DFT results

DFT (r2SCAN) gives Sc7TiAs8 (Fm-3m) a net moment of 0.0 μB per atom.
r²SCAN+rVV10 gives RbW3Te3 (P63/m, no. 176) a volume of 28 Å³ per atom.
r²SCAN+rVV10 predicts that a (100)-oriented surface of InVF3 (Pm-3m, no. 221) (against: Si) (remark: from the mean of two faces 0.7 eV apart) has a semilocal ionisation energy of 3.04 eV and a semilocal electron affinity of 2.21 eV.
DFT (r2SCAN) predicts that NaAg2SbO4 (P4122, no. 91) has a net moment of 0.0 μB per atom.
DFT (r2SCAN) predicts that CsPd15BS2 (P1, no. 1) has a density of 8.78 g/cm³, an energy above competing phases of 64 meV/atom, a cohesive energy of 4.13 eV/atom and a states at Fermi level of 0.80 per eV per atom.
a search for surface states (r²SCAN+rVV10) predicts that InAlSe2 (C2/c) has a calculated part of the gap that surface states fill of 0.00 eV, a calculated reach of filled surface states into the gap of 0.00 eV and a calculated reach of empty surface states into the gap of 0.00 eV.
OFR2 predicts that Pt4Ga2AlGe (Pmn21, no. 31) has an energy of formation of -0.7 eV per atom.
the study of doping limits (r²SCAN+rVV10, against HSE06's band edges) gives WMoSe2S2 (P-6m2, no. 187) a p-type doping limit above the valence-band top of -1.28 eV.
DFT (r2SCAN) predicts that the (21-30) surface of PaNi5 (P6/mmm) has a work function of 3.9 eV.
r²SCAN+rVV10 gives LiSr2AsSe (P63/mmc, no. 194) a net moment of 0.0 μB per atom.
DFT (r2SCAN) predicts that a (100)-oriented surface of BiAlSn6O16 (P2, no. 3) has an adsorption energy of H on an anion of -1.74 eV.
hybrid DFT (HSE06) predicts that Tl4ZrO4 (P-1, no. 2) has a calculated band gap of 2.5 eV.